Calculations on TS1 for Y-O cleavage of YCl₂(H₂O)-OY(OH)₂(H₂O) (Y₂O₃ cluster model) by aqueous F⁻ (3 further explicit waters, etchant at 1 mol/L, a path on which the metal first binds the new group; at this point: Y-F forms) with B3LYP-D4/C-PCM yield a r(Y–O_leaving) of 2.258 Å, an unsigned wavenumber of the imaginary mode of 106 cm⁻¹, an Y-F distance (forming bond) of 2.857 Å and an angle between the forming bond and the leaving-group bond of 76 deg.
Calculations on the third intermediate in the aqueous cleavage of the Y-O bond of YCl2(H2O)-OY(OH)2(H2O) (a cluster model of Y2O3) by HF2⁻ (3 further explicit waters, etchant at 1 mol/L, a path on which the metal first binds the new group; at this point: with the bond whole and a new group other than water on the metal) with B3LYP-D4/C-PCM yield a r(Y–O_leaving) of 2.505 Å.
Calculations on INT2 for Y–O cleavage by H₃PO₄ in the Y₂O₃ cluster model YCl₂(H₂O)-OY(OH)₂(H₂O) in aqueous solution (3 further explicit waters, etchant at 1 mol/L, a path on which the metal first binds the new group; at this point: with the bond whole and a new group other than water on the metal) with B3LYP-D4/C-PCM yield a r(Y–O_leaving) of 2.531 Å.
Calculations on the third transition state in the aqueous cleavage of the Y-O bond of YCl2(H2O)-OY(OH)2(H2O) (a cluster model of Y2O3) by H3PO4 (3 further explicit waters, etchant at 1 mol/L, a path on which the metal first binds the new group; at this point: Y-O breaks) with B3LYP-D4/C-PCM yield a r(Y–O_leaving) of 3.133 Å and an unsigned wavenumber of the imaginary mode of 102 cm⁻¹.
With PBE0-D3(BJ), we obtain for gaseous Y(OtBu)3 a d(Y-O), centre to ligand of 2.025 Å, an intrinsic atomic orbital charge on the central Y of 1.40 e and a net Bader charge on the Y center of 2.24 e.
Calculations on the third intermediate in the aqueous cleavage of the Y-O bond of Y(OH)2(H2O)-OY(OH)2(H2O) (a cluster model of Y2O3) by H3PO4 (3 further explicit waters, etchant at 1 mol/L, a path on which the metal first binds the new group; at this point: with the bond whole and a new group other than water on the metal) with B3LYP-D4/C-PCM yield a r(Y–O_leaving) of 2.283 Å.
With B3LYP-D4/C-PCM, we obtain for the transition state in the aqueous cleavage of the Y-O bond of Y(OH)2(H2O)-OSi(OH)3 (a cluster model of a silicate of Y) by OH⁻ (3 further explicit waters, etchant at 1 mol/L, hydrolysis; at this point: Y-O breaks) a r(Y–O_leaving) of 3.190 Å and an unsigned wavenumber of the imaginary mode of 85 cm⁻¹.
Calculations on TS3 (YF₂(H₂O)-OY(OH)₂(H₂O) + HF, Y–O cleavage path, Y₂O₃ cluster model, aq.) (3 further explicit waters, etchant at 1 mol/L, a path on which the metal first binds the new group; at this point: Y-O breaks) with B3LYP-D4/C-PCM yield a r(Y–O_leaving) of 2.949 Å and an unsigned wavenumber of the imaginary mode of 103 cm⁻¹.